{"formula": "amorphous SiO2 with 4.1 OH per nm², carrying the product of O-H* + Mo(cht)(CO)3 → O-Mo(CO)3(cht·H)*", "case": "H2 adsorbed, 1.45 nm² cell", "xc": "r2SCAN+rVV10", "remark": "one patch of a glass that a learned potential made; the slab has a lower form", "interatomic distance of the closest molecule–surface hydrogen–hydrogen pair [Å]": 2.17, "net QTAIM (Bader) charge of the adsorbed species [e]": 0.01}
{"formula": "hydroxylated (-111) surface of monoclinic HfO2 with 2.3 terminal OH/nm² and 2.3 bridging OH/nm²", "case": "band of the bend of OH bonded to two Hf (the higher in wavenumber of 2 such; 2 modes per cell) at the reacting site before the step O-H* + HfBr4 → O-HfBr3* + HBr, cell area 1.3 nm²", "xc": "r2SCAN+rVV10", "remark": "such values missed their lab check in r2SCAN+rVV10", "ω_harm (intensity-weighted mean) [1/cm]": 1084, "harmonic frequency of the deuterated isotopologue (D replacing H) [1/cm]": 786}
{"formula": "surface decomposition of SiClF* to SiCl* + F* on the Si termination of Mo3Si(110)", "xc": "optB88-vdW//rev-vdW-DF2", "remark": "the same calculation in rev-vdW-DF2 missed its lab check", "activation energy (Ea) relative to the adsorbed reactant state [eV]": 0.71}
{"formula": "gas-phase ligand exchange Mo(CH2CHCH2)Cp(CO)2 + AlCl3 → Mo(CH2CHCH2)Cl(CO)2 + AlCpCl2", "xc": "ωB97M-V//ωB97X-D3(BJ)", "remark": "not checked against measurements", "TS enthalpy at 298 K relative to separated reactants (singlet pathway, step 1 of 2) [kJ/mol]": 30.5}
{"formula": "unsupported 6-cation-layer (010) slab cleaved from ferroelectric o-Hf0.5Zr0.5O2 (Pca21)", "case": "polar direction c, Hf/Zr/Hf/Zr plane sequence, each surface loses 1 O and gains as many NH per 27 Å² cell", "xc": "r2SCAN on r2SCAN+rVV10 geometries", "remark": "not checked against measurements", "surface energy σ (mean of both faces, relative to the crystal and free NH3 and H2O at 0 K) [J/m^2]": 2.67, "formation energy relative to bulk monoclinic P21/c and gas-phase NH3 and H2O at 0 K [meV per cation]": 791.4, "E_rel of the parent crystal (reference: bulk monoclinic P21/c) [meV per cation]": 54.6, "reaction energy relative to the bare film per O replaced by NH, with NH3 consumed and H2O released (negative if favorable) [eV]": 1.169}
{"formula": "polar orthorhombic Hf0.5Zr0.5O2 (space group 29) with cation-site Tb at 12.5% and compensating O vacancies on 3.12% of the O sublattice", "case": "zero external stress, one Hf14Zr14Tb4O62 SQS supercell, one domain, index 1 for the long axis and 3 for the polar axis, pointing along P relative to fluorite", "xc": "DFT-PBEsol", "remark": "not checked against measurements", "elastic modulus C44 [GPa]": 69, "elastic modulus C55 [GPa]": 57, "elastic modulus C66 [GPa]": 93}
{"formula": "Si (elemental silicon)", "case": "Ge–vacancy pair (V_Si–Ge_Si), total magnetic moment 1 μB for q = +1 and 0 μB for q = 0", "xc": "DFT-HSE06", "remark": "the spin is unsure; a lower electronic state was found; from an extrapolated curve; such values missed their lab check", "structural relaxation energy of the q = +1 state from the atomic positions of the q = 0 state [eV]": 0.30, "dimensionless Huang–Rhys coupling constant S for the defect relaxing in charge state +1 from its charge 0 geometry": 25}
{"formula": "the gas-phase reaction Mo(EtCp)2H2 → Mo(EtCp)2 + H2", "xc": "PBE0-D3(BJ)", "remark": "not checked against measurements", "enthalpy of reaction at 298 K [kJ/mol]": 110.3, "reaction entropy at a temperature of 298 K and a pressure of 1 bar [J/(mol K)]": 145}
{"formula": "monolayer MoS2", "case": "one impact of a neutral 25 eV Xe atom, incident along the normal, on a line that passes 1.44 Å from S at the top and 1.89 Å from S at the top, slab at 0 K", "xc": "r2SCAN molecular dynamics", "remark": "one trajectory, not a mean", "maximum depth reached by the incident Xe (zero at the highest slab atom, positive into the slab) [Å]": -0.10, "r_min(projectile–Mo) over the trajectory [Å]": 2.56, "r_min(projectile–S) over the trajectory [Å]": 2.23, "highest single-atom sulfur recoil energy in the target [eV]": 1.53, "highest single-atom molybdenum recoil energy in the target [eV]": 2.81}
{"formula": "low-density amorphous structure of InGaZnO4 at 4.75 grams per cubic centimetre", "case": "Ga atom (bonded to 4 O; 3.61 Å from the defect) at an O vacancy holding two H (charge 0; as two H on metals; the missing O was bonded to 2 In and 1 Zn; nearest metals In at 2.1 Å, In at 2.5 Å, Zn at 2.5 Å, Zn at 2.6 Å and Zn at 3.7 Å)", "xc": "HSE06 on r2SCAN geometries", "remark": "such values missed their lab check; a learned potential made the glass", "NQCC C_Q for Ga-71 [MHz]": -14.6}
{"formula": "a shorted capacitor of wurtzite GaN (0001) between B-ended ZrB2(0001) electrodes", "case": "8 cation planes thick, AlB2-type ZrB2 strained to fit the film, abrupt single-domain model, at the interface that the polarization points toward", "xc": "r2SCAN+rVV10", "remark": "not checked against measurements", "Ga(film)–B(electrode) contacts per unit interface area [per nm²]": 11.4, "shortest Ga(film)–B(electrode) distance [Å]": 2.19, "mean interfacial bond length between film Ga and electrode B [Å]": 2.19}
{"formula": "wurtzite cadmium(II) selenide", "sg": "P6_3mc, no. 186", "case": "H interstitial (H_i), under the most favourable growth conditions for the dopant, Δμ_H = -0.71 eV relative to the elemental phase", "xc": "r2SCAN+rVV10 with HSE06 band edges + a hydrogenic model with r2SCAN's band mass", "remark": "not checked against measurements", "charge-state 0 formation energy (EF at the VB maximum) [eV]": 2.16}
{"formula": "the aqueous cleavage of the Si-O bond of Si(OPO(OH)2)(OSiH3)2-OSiH3 (a cluster model of SiO2) by acid hydrolysis with H3O⁺", "case": "3 further explicit waters, etchant at 1 mol/L, associative path", "xc": "r2SCAN-D4/SMD//B3LYP-D4", "remark": "this method missed its lab check; the change with temperature is unreliable; probably too high, as the hydronium must stay beside the bond", "log10 k (Eyring, per bond, k in s⁻¹, 80 °C, 1 M etchant)": 1.9, "log10 k (Eyring, per bond, k in s⁻¹, 160 °C, 1 M etchant)": 1.8}
{"formula": "Y5Pd2In4", "sg": "Pbam", "case": "r2SCAN structure, axes c < a < b", "xc": "LAK + Boltzmann transport with a constant mean free path", "remark": "the same calculation in r2SCAN missed its lab check; so anisotropic that a polycrystal's value can lie far from the mean", "effective carrier density derived from the magnitude of the averaged Hall coefficient at 295 K [×10²² cm⁻³]": 2.18, "μH/λ at 295 K (mean free path λ in nm) [cm²/Vs]": 1.18}
{"formula": "[Cd(OH)4]²⁻ anion in water", "case": "singlet tetrahedral complex", "xc": "B3LYP-D4/C-PCM with no outer waters", "remark": "a structure keeps a stray imaginary mode", "min. bond length (Cd-OH) [Å]": 2.213, "length of the longest cadmium–hydroxide bond [Å]": 2.221}
{"formula": "the gas-phase reaction Ga(NEtMe)3 → GaH(NEtMe)2 + MeN=CHMe", "xc": "r2SCAN-D4//PBE0-D3(BJ)", "remark": "not checked against measurements", "one-step enthalpy of the transition state relative to the reactants at 298 K [kJ/mol]": 142.6}